Computed values

## H-Si(110) surface with each top Si atom singly terminated, etch step (*Si)SiF3 + HF(g) → *SiH + SiF4(g) (HF breaking the last Si-Si back bond; once the site has reacted with 2 HF), simulation cell of 1.25 nm²
r2SCAN+rVV10 results
remark: may include the relief of strain in an etched pit
ZPE correction to the reaction energy (separated reactants → separated products): 0.02 eV